Crystal; System; Method; Remark; Result
a free-standing (001) film of 6 cation layers cut from polar orthorhombic (Pca21) ZrO2; polar axis c, with 1 H2O taken up on each face per 27 Å² cell, faces named by its polarization as cut; one-shot HSE06 on r²SCAN+rVV10 orbitals and geometries; "the same calculation in r2SCAN+rVV10 missed its lab check; the film left that phase as it relaxed, and what it became depends on the search; rough, as the bare film leaves this phase"; integral adsorption energy per H2O, starting from the uncovered film (negative for exothermic uptake) -1.478 eV
freestanding HfO2 membrane with (100) faces and 6 cation layers, derived from the polar oIII polymorph (Pca2_1); c as the polar axis, uptake of 1 HCl per surface in a 25 Å² cell; HSE06 on r²SCAN+rVV10 geometries; "not checked against measurements; the bare film is only metastable"; integral adsorption energy per HCl, starting from the uncovered film (negative for exothermic uptake) -1.358 eV
freestanding Hf0.5Zr0.5O2 membrane with (001) faces and 6 cation layers, derived from the polar oIII polymorph (Pca2_1); adsorbed NH2⁻/H⁺ pairs at 1 per 26 Å² (anion on the positive face, cation on the negative), alternately stacked Hf and Zr planes, polar direction parallel to c; one-shot HSE06 on r²SCAN+rVV10 orbitals and geometries; "not checked against measurements; rough, as the bare film leaves this phase"; E(products) − E(reactants) per pair of charges put on the faces when the bare slab takes up NH3 0.200 eV